First-principles data

ScAl3N4 (Cm) was studied in Meep, on r2SCAN with the gap of HSE06, where its flat-lens zone efficiency at λ = 365 nm equals 75.8 %. wurtzite indium monophosphide was studied in Meep, on r2SCAN+rVV10 with the gap of HSE06, where its flat-lens zone efficiency at λ = 365 nm equals 12.2 %. stannite Cu2ZnSiTe4 was studied in Meep, on r2SCAN with the gap of HSE06, where its flat-lens zone efficiency at λ = 365 nm equals 11.3 %. lanthanum stannate (Fd-3m) was studied in Meep, on r2SCAN with the gap of HSE06, where its flat-lens zone efficiency at λ = 365 nm equals 60.7 %. perovskite CaZrS3 (Pnma) was studied in Meep, on r2SCAN with the gap of HSE06, where its flat-lens zone efficiency at λ = 365 nm equals 11.4 %. ZnSc2O4 (Fd-3m) was studied in Meep, on r2SCAN with the gap of HSE06, where its flat-lens zone efficiency at λ = 365 nm equals 57.9 %. Within Meep, on r2SCAN with the gap of HSE06, ilmenite-type LiAsO3 (R-3) is found to have a flat-lens zone efficiency at λ = 365 nm of 40.7 %. Within Meep, on r2SCAN+rVV10 with the gap of HSE06, Pb2YSbO6 (C2/c) (gap: HSE06, wavelength: 365, pitch: 164, height: 252) is found to have a flat-lens zone efficiency at λ = 365 nm of 77.6 %. Ba2ScSbO6 (Fm-3m) was studied in Meep, on r2SCAN with the gap of HSE06, where its flat-lens zone efficiency at λ = 365 nm equals 57.6 %.